Computed values

## NaLiBe2As2 in P63/mmc
DFT (r2SCAN) results
theoretical energy band gap: 1.28 eV

## K2CrTe2 in C2/m
DFT (r2SCAN) results
largest local moment: 3.68 μ_B
magnetisation μ_0M: 0.26 T
Fermi-level spin polarization magnitude: 100 %

## α-Fe2O3
hybrid DFT (HSE06) results
electronic band gap at the HSE06 level: 3.42 eV
experimental value: band gap 2.2 eV (α, pure)

## Mn2TiTcO6 in P-1
r2SCAN+U results
V/N: 11.1 A^3/atom

## W5Mn2B13 in P-6m2
DFT (r2SCAN) results
theoretical density: 10.46 g/cm³
formation energy with respect to competing phases: 105 meV/atom
cohesive energy of the solid: 6.61 eV atom⁻¹
Fermi-level density of states: 0.23 per eV per atom

## CsSbTe3 in P21/c
r2SCAN+rVV10 results
V/N: 39.8 A^3/atom

## Sr2BC2N2(CN) in C2
DFT (r2SCAN) results
theoretical density: 3.15 g/cm³
cohesive energy of the solid: 5.64 eV atom⁻¹

## Rb3RhO3 in Cmcm
DFT (r2SCAN) results
largest local moment: 1.69 μ_B
magnetisation μ_0M: 0.29 T